According to LDA, Y3ScPt4 (P4/mmm, tetragonal) (remark: doubtful) has a density of states within about 0.2 eV of the Fermi level of 0.519 states/eV per atom.

At the LAK level, Mg2ScSn (P4/mmm, tetragonal) (pressure: 2 GPa) shows a density of states within about 0.2 eV of the Fermi level of 0.329 states/eV per atom and a mean Fermi velocity of 7.249 10⁵ m/s.

According to HSE06+D3(BJ), Hf3S4Te2 (C2/m, monoclinic) (-2% (100) biaxial strain) has a density of states within about 0.2 eV of the Fermi level of 0.092 states/eV per atom, an energy relative to the unstrained cell of 5.062 meV/atom and a mean in-plane stress, positive in tension of -1.649 GPa.

At the GGA-PBEsol level, ZrFeRhGa (F-43m, cubic) shows a density of states within about 0.2 eV of the Fermi level of 0.158 states/eV per atom and a mean Fermi velocity of 2.880 10⁵ m/s.

According to HSE, RbPtF6 (R-3) (on the lattice of KPtF6) has a density of states within about 0.2 eV of the Fermi level of 0.780 states/eV per atom.

According to mBEEF, KO8 (I4mm, tetragonal) has a density of states within about 0.2 eV of the Fermi level of 0.485 states/eV per atom.

At the HSE level, YMgLaAg (F-43m) shows a density of states within about 0.2 eV of the Fermi level of 0.920 states/eV per atom and a mean Fermi velocity of 3.517 10⁵ m/s.

According to LAK, PtGeSi (Imm2, orthorhombic) has a density of states within about 0.2 eV of the Fermi level of 0.401 states/eV per atom and a mean Fermi velocity of 8.884 10⁵ m/s.

At the MN15-L level, WRh (Pmma, orthorhombic) (+2.4% (010) biaxial strain, out-of-plane dimension fixed) shows a density of states within about 0.2 eV of the Fermi level of 0.769 states/eV per atom and a mean Fermi velocity of 5.174 10⁵ m/s.

At the LDA level, Mo3Rh2Pt (P-6m2, hexagonal) shows a density of states within about 0.2 eV of the Fermi level of 0.834 states/eV per atom.

At the HSE level, BaSrCa2Cu (P4/mmm, tetragonal) shows a density of states within about 0.2 eV of the Fermi level of 0.780 states/eV per atom.

According to HSEsol, SrCu2In2 (I4/mmm, tetragonal) (at the lattice parameters of SrIr2In2) has a density of states within about 0.2 eV of the Fermi level of 0.396 states/eV per atom.